Calculated properties

Compound, Space group, Theory, Remark, Result
Y4CaSrO8, F-43m, MACE-MPA-0 (machine-learned potential), -, arithmetic mean of the Voigt and Reuss shear moduli 42.86 GPa; VRH Young's modulus 113.5 GPa; highest Γ-point phonon frequency of the simulation cell 524.3 cm-1; excess enthalpy over a mechanical mixture of Fd-3m SrY2O4 and Fd-3m CaY2O4 -2.936 meV per atom; ν_VRH 0.324; isotropic aggregate V_P 6.158 km s⁻¹
CaSrBa2O4, P4/mmm, r²SCAN, -, arithmetic mean of the Voigt and Reuss shear moduli 47.40 GPa; VRH Young's modulus 120.1 GPa; ν_VRH 0.266; isotropic aggregate V_P 5.370 km s⁻¹; polycrystalline transverse sound velocity 3.030 km s⁻¹; θ_D from elastic constants 377.8 K
Al3AgCu2Y3, P-6, PET-MAD-S 1.6 (machine-learned potential), -, arithmetic mean of the Voigt and Reuss shear moduli 46.01 GPa; VRH Young's modulus 115.3 GPa; highest Γ-point phonon frequency of the simulation cell 285.0 cm-1; excess enthalpy over a mechanical mixture of P-62m YAgAl and P-62m YCuAl -5.635 meV per atom; ν_VRH 0.253; isotropic aggregate V_P 5.077 km s⁻¹
CaSnSe2, P4/mmm, GGA-PBEsol, -, arithmetic mean of the Voigt and Reuss shear moduli 29.38 GPa; VRH Young's modulus 74.68 GPa; C11 96.25 GPa; C12 51.00 GPa; C13 16.08 GPa; C33 130.4 GPa
Bi4HgZnRb4Cs4, C2/m, PET-MAD-S 1.6 (machine-learned potential), -, arithmetic mean of the Voigt and Reuss shear moduli 3.76 GPa; VRH Young's modulus 9.91 GPa; highest Γ-point phonon frequency of the simulation cell 259.2 cm-1; excess enthalpy over a mechanical mixture of R-3m Cs2Rb2HgBi2 and R-3m Cs2Rb2ZnBi2 0.589 meV per atom; ν_VRH 0.319; isotropic aggregate V_P 1.815 km s⁻¹
Ta2HfSi2, P4/mbm, PET-MAD-S 1.6 (machine-learned potential), -, arithmetic mean of the Voigt and Reuss shear moduli 113.9 GPa; VRH Young's modulus 277.8 GPa; C11 331.4 GPa; C12 82.52 GPa; C13 86.87 GPa; C33 310.9 GPa
SnZrSe4, P21/m, rVV10, -, arithmetic mean of the Voigt and Reuss shear moduli 17.44 GPa; VRH Young's modulus 44.39 GPa; ν_VRH 0.273
ordered InP0.5Sb0.5, Ima2, PET-MAD-S 1.6 (machine-learned potential), -, arithmetic mean of the Voigt and Reuss shear moduli 23.15 GPa; VRH Young's modulus 60.43 GPa; ν_VRH 0.305; empirical-model Hv 3.496 GPa; isotropic aggregate V_P 3.955 km s⁻¹; polycrystalline transverse sound velocity 2.096 km s⁻¹
Ag2Sr2Ge, C2/c, PET-OMat-S (machine-learned potential), -, arithmetic mean of the Voigt and Reuss shear moduli 15.91 GPa; VRH Young's modulus 42.13 GPa; ν_VRH 0.324; isotropic aggregate V_P 3.253 km s⁻¹; polycrystalline transverse sound velocity 1.661 km s⁻¹; θ_D from elastic constants 185.4 K
IrCo5V5Ti, Cm, PET-OMat-S (machine-learned potential), -, arithmetic mean of the Voigt and Reuss shear moduli 42.57 GPa; VRH Young's modulus 118.7 GPa; highest Γ-point phonon frequency of the simulation cell 296.7 cm-1; excess enthalpy over a mechanical mixture of Immm Ti6Co5Ir and Immm V6Co5Ir 8.300 meV per atom; ν_VRH 0.394; isotropic aggregate V_P 5.321 km s⁻¹
Cd3BeTe4, P-43m, GGA-PBEsol, -, arithmetic mean of the Voigt and Reuss shear moduli 17.77 GPa; VRH Young's modulus 47.17 GPa; C11 60.50 GPa; C12 37.92 GPa; C44 24.09 GPa; ν_VRH 0.327
NiIrBaSi2, I-4m2, MACE-MPA-0 (machine-learned potential), -, arithmetic mean of the Voigt and Reuss shear moduli 35.15 GPa; VRH Young's modulus 91.21 GPa; C11 137.1 GPa; C12 40.84 GPa; C13 60.69 GPa; C33 86.37 GPa
RhKSe2, C2/m, PET-OMat-S (machine-learned potential), -, arithmetic mean of the Voigt and Reuss shear moduli 28.55 GPa; VRH Young's modulus 72.33 GPa; ν_VRH 0.267; isotropic aggregate V_P 4.133 km s⁻¹; polycrystalline transverse sound velocity 2.331 km s⁻¹; θ_D from elastic constants 268.8 K
ZrSrBa5O8, Immm, rigid-ion Morse (force field), -, arithmetic mean of the Voigt and Reuss shear moduli 32.55 GPa; VRH Young's modulus 82.47 GPa; highest Γ-point phonon frequency of the simulation cell 652.8 cm-1; excess enthalpy over a mechanical mixture of Fm-3m Sr6ZrO8 and Fm-3m Ba6ZrO8 7.414 meV per atom; ν_VRH 0.267; isotropic aggregate V_P 4.370 km s⁻¹
Nb2ZrBaO8, P-3m1, GGA-PBEsol, -, arithmetic mean of the Voigt and Reuss shear moduli 21.08 GPa; VRH Young's modulus 57.04 GPa; C11 111.2 GPa; C12 68.20 GPa; C13 35.13 GPa
Ba2GaSnAs, P21/m, GGA-PBEsol, -, arithmetic mean of the Voigt and Reuss shear moduli 14.71 GPa; VRH Young's modulus 37.68 GPa; ν_VRH 0.281; isotropic aggregate V_P 3.050 km s⁻¹; polycrystalline transverse sound velocity 1.683 km s⁻¹; θ_D from elastic constants 171.7 K
Cu3Pt2, P4/mmm, EAM (force field), doubtful: it relaxed to a cell whose proportions differ from the given one's by over 8%, arithmetic mean of the Voigt and Reuss shear moduli 48.74 GPa; VRH Young's modulus 133.0 GPa; C11 239.8 GPa; C12 105.1 GPa; C13 147.6 GPa; C33 191.8 GPa
Ca4As7P, Cm, MACE-MPA-0 (machine-learned potential), -, arithmetic mean of the Voigt and Reuss shear moduli 25.54 GPa; VRH Young's modulus 65.10 GPa; highest Γ-point phonon frequency of the simulation cell 226.4 cm-1; excess enthalpy over a mechanical mixture of P21/m CaAs2 and P21/m CaP2 9.108 meV per atom; ν_VRH 0.274; isotropic aggregate V_P 4.334 km s⁻¹
GaInRh4La4, C2/m, SevenNet-l3i5 (machine-learned potential), -, arithmetic mean of the Voigt and Reuss shear moduli 14.92 GPa; VRH Young's modulus 42.03 GPa; highest Γ-point phonon frequency of the simulation cell 215.6 cm-1; ν_VRH 0.409; isotropic aggregate V_P 3.413 km s⁻¹; polycrystalline transverse sound velocity 1.341 km s⁻¹
CoFeLa2O6, R-3, PET-OMat-S+D3(BJ) (machine-learned potential), -, arithmetic mean of the Voigt and Reuss shear moduli 83.46 GPa; VRH Young's modulus 214.3 GPa; C11 278.4 GPa; C12 120.8 GPa; C13 102.2 GPa; C33 281.8 GPa
HgMg3SSe3, Pm, MACE-MPA-0 (machine-learned potential), -, arithmetic mean of the Voigt and Reuss shear moduli 16.23 GPa; VRH Young's modulus 43.55 GPa; ν_VRH 0.341; isotropic aggregate V_P 4.030 km s⁻¹; polycrystalline transverse sound velocity 1.978 km s⁻¹; θ_D from elastic constants 220.1 K
Nb2AlZrC3, Cm, PET-OMAD-S (machine-learned potential), -, arithmetic mean of the Voigt and Reuss shear moduli 103.0 GPa; VRH Young's modulus 259.6 GPa; highest Γ-point phonon frequency of the simulation cell 673.9 cm-1; excess enthalpy over a mechanical mixture of C2/m Zr2Nb2C3 and C2/m Al2Nb2C3 40.92 meV per atom; ν_VRH 0.261; isotropic aggregate V_P 7.064 km s⁻¹
Mg2SeI2, P-3m1, PET-OMAD-S+D3(BJ) (machine-learned potential), -, arithmetic mean of the Voigt and Reuss shear moduli 23.64 GPa; VRH Young's modulus 58.06 GPa; ν_VRH 0.228
Ga2CuAsSe2, Cmc21, MACE-MPA-0 (machine-learned potential), -, arithmetic mean of the Voigt and Reuss shear moduli 19.26 GPa; VRH Young's modulus 51.34 GPa; ν_VRH 0.333; isotropic aggregate V_P 3.842 km s⁻¹; polycrystalline transverse sound velocity 1.922 km s⁻¹; θ_D from elastic constants 225.2 K
MgZnSiO4, P2/m, SevenNet-0+D3(BJ) (machine-learned potential), -, arithmetic mean of the Voigt and Reuss shear moduli 77.28 GPa; VRH Young's modulus 200.2 GPa; highest Γ-point phonon frequency of the simulation cell 830.6 cm-1; ν_VRH 0.295; isotropic aggregate V_P 7.455 km s⁻¹; polycrystalline transverse sound velocity 4.018 km s⁻¹
Rb2Ag2CdHgSe4, C222, HSE, -, arithmetic mean of the Voigt and Reuss shear moduli 10.06 GPa; VRH Young's modulus 26.48 GPa; excess enthalpy over a mechanical mixture of I-4m2 RbAgHgSe2 and I-4m2 RbAgCdSe2 0.725 meV per atom; ν_VRH 0.315; isotropic aggregate V_P 2.502 km s⁻¹; polycrystalline transverse sound velocity 1.299 km s⁻¹
Ga5PdPtCa, Imm2, SevenNet-l3i5 (machine-learned potential), -, arithmetic mean of the Voigt and Reuss shear moduli 12.04 GPa; VRH Young's modulus 34.17 GPa; ν_VRH 0.419; isotropic aggregate V_P 3.345 km s⁻¹; polycrystalline transverse sound velocity 1.250 km s⁻¹; θ_D from elastic constants 159.4 K
AlPdMg2, P63/mmc, EAM (force field), -, arithmetic mean of the Voigt and Reuss shear moduli 17.95 GPa; VRH Young's modulus 49.07 GPa; C11 100.9 GPa; C12 72.58 GPa; C13 39.39 GPa; C33 71.99 GPa
CdZnK6H10, I-42m, PET-OMAD-S (machine-learned potential), -, arithmetic mean of the Voigt and Reuss shear moduli 12.11 GPa; VRH Young's modulus 29.14 GPa; highest Γ-point phonon frequency of the simulation cell 1493 cm-1; ν_VRH 0.203; isotropic aggregate V_P 3.824 km s⁻¹; polycrystalline transverse sound velocity 2.335 km s⁻¹
Mg4SiGeSe8, F-43m, PET-MAD-S 1.6 (machine-learned potential), -, arithmetic mean of the Voigt and Reuss shear moduli 33.60 GPa; VRH Young's modulus 85.34 GPa; highest Γ-point phonon frequency of the simulation cell 372.8 cm-1; excess enthalpy over a mechanical mixture of Fd-3m Mg2SiSe4 and Fd-3m Mg2GeSe4 1.077 meV per atom; ν_VRH 0.270; isotropic aggregate V_P 4.947 km s⁻¹
Sc4N2O3, C2/m, MACE-MPA-0+D3(BJ) (machine-learned potential), -, arithmetic mean of the Voigt and Reuss shear moduli 84.91 GPa; VRH Young's modulus 215.9 GPa; highest Γ-point phonon frequency of the simulation cell 727.8 cm-1; ν_VRH 0.272; isotropic aggregate V_P 8.352 km s⁻¹; polycrystalline transverse sound velocity 4.677 km s⁻¹
SnPb3S2Se2, P4/mmm, PET-OMat-S (machine-learned potential), -, arithmetic mean of the Voigt and Reuss shear moduli 23.67 GPa; VRH Young's modulus 61.17 GPa; C11 79.68 GPa; C12 52.64 GPa; C13 14.98 GPa; C33 117.2 GPa